Computed values

* La$_{3}$Gd$_{5}$O$_{12}$ (I2$_{1}$2$_{1}$2$_{1}$, orthorhombic): DFT-r2SCAN electron effective mass along the a axis 0.70 mₑ, electron effective mass along c 0.70 mₑ, effective mass of electrons along the crystallographic b axis 0.72 mₑ
* Ti$_{4}$FePt$_{5}$ (P4/mmm, tetragonal): DFT-r2SCAN size of the spin moment per titanium atom with spin-orbit interaction included 0.55 Bohr magnetons, size of the spin moment per iron atom with spin-orbit interaction included 3.00 Bohr magnetons, total spin moment (SOC included) 0.26 μB per formula unit